Simulation summary

HfPt2Se3Te3 (space group P3m1) | r2SCAN+D3(BJ) | cell length a 3.846 Å | c-axis length 17.24 Å | ρ 8.938 g/cc | average distance from each atom to its closest neighbor 2.661 Å
CuGeP2 (space group Fdd2) | PBEsol | cell volume per atom 18.5 Å3/atom
HgGaSe2 (space group I4/mcm), under 8 GPa pressure | r2SCAN | volume change -15.35 %
Ba2SrGaO (space group P4/mmm) | PBEsol | formation enthalpy -1.22 eV per atom